1. amorphous SiO2 with 4.1 OH per nm², reaction O-H* + GaCl3 → O-GaCl2* + HCl at a full inhibitor layer of (dimethylamino)trimethylsilane (bound by SiMe3(NMe2) + H* → SiC3H9* + C2H7N; 2.8 per nm²), 1.45 nm² cell, gas at 10 Pa: transition-state theory on optB88-vdW//r2SCAN+rVV10 (remark: not checked against measurements; includes a rearrangement of the surface; one patch of a glass that a learned potential made; the slab has a lower form; with estimated vibrations) lg(r_net / s⁻¹) per site, competing pathways excluded, T = 150 °C -2.4, lg(r_net / s⁻¹) per site, competing pathways excluded, T = 250 °C -2.2, lg(r_net / s⁻¹) per site, competing pathways excluded, T = 350 °C -2.0